First-principles data

| Formula | Space group | System | Method | Remark | Result |
|---|---|---|---|---|---|
| CaAg2S2 | P-3m1 | (10-11) surface, 9.5 Å film | WC | - | ionisation energy 4.7 eV |
| LiLaPtSn | F-43m, no. 216 | iridium substituting for platinum (Ir(Pt)), 1 in 8 | AM05 | - | calculated width of the largest electronic gap close to EF 0.700 eV; calculated HOMO-LUMO gap 0.000 eV |
| La6GaSn2 | - | (10-10) film, about 7 Å thick (on the ordered crystal's own axes), with Sc for the outermost La | DFT-PBEsol | - | electron work function 3.3 eV |
| Ac4Cu2Ag2O4SeS3 | Fmm2 | - | DFT-HSE06 | - | E_form -2.2 eV/atom |
| kesterite Cu2ZnSnS4 | - | rhodium substituting for tin (Rh(Sn)), 1 in 4 | r2SCAN+rVV10 | - | substitution energy 1.3 eV |
| FeSi-type RuGe | - | tin substituting for ruthenium (Sn(Ru)), 1 in 16 | DFT-r2SCAN | - | substitution energy 2.6 eV |
| PtPd5GeSi2 (010) | Amm2, no. 38 | 16.7 Å film | DFT (LDA) | - | density of states within about 0.2 eV of the Fermi energy 0.222 states/eV per atom |
| Sn3Sb2Se6 | P-31m | Al substituting for Sn (site 2 of 2), 1 in 9 | DFT-r2SCAN | doubtful | density of states within about 0.4 eV of the Fermi energy 0.252 states/eV per atom |
| CoPSe | P213 | - | DFT-PBEsol | - | calculated band gap 0.8 eV |
| InSb-IV | Cmcm, no. 63 | sulfur substituting for antimony (S(Sb)) (6-fold site), 1 in 12 | r2SCAN-L | - | density of states within about 0.4 eV of the Fermi energy 0.340 states/eV per atom |
| GeSbSe | C2/m | sheet, 1 layer | DFT (LDA) | - | calculated band gap 0.2 eV |
| Pt4PdS8 | R-3m, no. 166 | neutral platinum vacancy (V(Pt)) (site 2 of 2), 26-atom cell, from the pure elements | DFT-PBEsol | - | E_f 1.2 eV |
| Y2Pd12BiSb | I4/mmm, no. 139 | - | DFT-r2SCAN | - | calculated band gap 0.0 eV |
| Hf3ZrN2 | C2/m | F substituting for N (next to 4 Hf and 2 Zr), 1 in 12 | DFT-HSE06 | - | density of states within about 0.4 eV of the Fermi energy 0.451 states/eV per atom |
| Cd2P3I | C2/c | (010) surface, 13.9 Å film | BEEF-vdW | - | ionisation energy 4.8 eV |
| CdPbP2 | I-42d, no. 122 | - | DFT-r2SCAN | - | C44 36.33 GPa; Poisson's ratio from the Hill-averaged bulk and shear moduli 0.297; vL (polycrystal) 3.950 km/s; isotropic aggregate VS 2.123 km/s; Debye temperature from elastic constants 235.0 K |